First-principles data

GGA-PBEsol run on TaMo8 intermetallic in I4/mmm finished: compression modulus = 274 GPa
GGA-PBEsol run on GaAlIn2SbAs3 in Pmm2 finished: compression modulus = 57 GPa
HSE06 run on WVZrSnS8 in P-1 finished: compression modulus = 41 GPa
PET-OMat-S (machine-learned potential) run on Hg3Zn2Se2Te3 in R3m finished: compression modulus = 39 GPa
GGA-PBEsol run on Si3GeSn2 in I-4m2 finished: compression modulus = 67 GPa
optB88-vdW run on Al5P2As2Bi in R3m finished: compression modulus = 64 GPa
GGA-PBEsol run on yttrium zinc tin nitride (Y2ZnSnN4) in Pm finished: compression modulus = 96 GPa
PET-OMat-S (machine-learned potential) run on strontium lead chloride (SrPbCl4) in R-3m, 1/1 superlattice finished: compression modulus = 35 GPa
MACE-MPA-0 (machine-learned potential) run on Rh3CuIn4 intermetallic in P4/mmm finished: compression modulus = 122 GPa
SevenNet-l3i5 (machine-learned potential) run on titanium iron boride (TiFeB2) in Amm2 finished: compression modulus = 215 GPa
PET-OMAD-S (machine-learned potential) run on barium strontium silver germanide (BaSrAg2Ge6) in Amm2 finished: compression modulus = 62 GPa
SevenNet-l3i5 (machine-learned potential) run on NbTi3Si4 in Pm finished: compression modulus = 159 GPa
GGA-PBEsol run on yttrium scandium gallium nitride (Y3Sc2GaN6) in P3m1 finished: compression modulus = 187 GPa
PET-MAD-S 1.6 (machine-learned potential) run on Mg3Zn5S7Se in P3m1 finished: compression modulus = 66 GPa
r²SCAN run on tantalum selenide (TaSe4) in P4/mcc finished: compression modulus = 58 GPa
PET-OMAD-S (machine-learned potential) run on cesium iridium sulfide (CsIrS2) in R3m finished: compression modulus = 75 GPa
PET-OMAD-S (machine-learned potential) run on SrGaSn3 intermetallic in I4mm (remark: doubtful: this method may have relaxed the cell to another structure than the given one) finished: compression modulus = 43 GPa
GGA-PBEsol run on NaCd2ScSe3S in Cm finished: compression modulus = 42 GPa
PET-MAD-S 1.6 (machine-learned potential) run on W3NbRh2 intermetallic in Fmm2 finished: compression modulus = 258 GPa
GGA-PBEsol run on CsAsSTe in R3m finished: compression modulus = 37 GPa
GGA-PBEsol run on lanthanum yttrium titanium oxide (LaY2TiO) in P4/mmm finished: compression modulus = 78 GPa
HSE06 run on HfPd2P2 in P-3m1 finished: compression modulus = 162 GPa
SevenNet-l3i5 (machine-learned potential) run on ZnScAlSSe3 in P1 finished: compression modulus = 29 GPa
GGA-PBEsol run on Sc6Co2NiPt3 intermetallic in I4mm finished: compression modulus = 137 GPa
GGA-PBEsol run on Ti6CN5 in P-6m2 finished: compression modulus = 266 GPa
SevenNet-0 (machine-learned potential) run on Sr3CaGa2 intermetallic in P4/mmm finished: compression modulus = 22 GPa
GGA-PBEsol run on Ba2ZrGeO6 in P4/mmm finished: compression modulus = 163 GPa
HSE06 run on potassium titanium ruthenium oxide (K2TiRuO6) in Fm-3m finished: compression modulus = 189 GPa
SevenNet-0 (machine-learned potential) run on lead aluminum niobium oxide (Pb2AlNbO6) in Fm-3m finished: compression modulus = 166 GPa
GGA-PBEsol run on scandium aluminum nitride (Sc2AlN3) in Immm finished: compression modulus = 222 GPa
PET-OMat-S (machine-learned potential) run on yttrium tin aluminum carbide (Y2SnAlC) in P4/mmm finished: compression modulus = 84 GPa
GGA-PBEsol run on V4N2PAs in P-6m2 finished: compression modulus = 233 GPa